K<sub>2</sub>(NH<sub>3</sub>)H<sub>2</sub> (#8) | r2SCAN+rVV10 | nearest neighbours (N–H) 1.02 Å | nearest neighbours (H–H) 1.75 Å | nearest neighbours (K–H) 2.67 Å
BaZr3O4F6 (Fm-3m) | r2SCAN | nearest neighbours (Zr–O) 2.13 Å | nearest neighbours (Zr–F) 2.21 Å | nearest neighbours (Ba–O) 2.61 Å
K3LiTl2I6 (C2/m) | r2SCAN+rVV10 | nearest neighbours (Li–I) 3.16 Å | nearest neighbours (K–I) 3.42 Å | nearest neighbours (Tl–I) 3.44 Å
C<sub>21</sub>H<sub>24</sub>O<sub>8</sub>S<sub>2</sub> (#1) | r2SCAN+rVV10 | nearest neighbours (C–H) 1.08 Å | nearest neighbours (C–C) 1.38 Å | nearest neighbours (C–O) 1.42 Å | nearest neighbours (O–S) 1.43 Å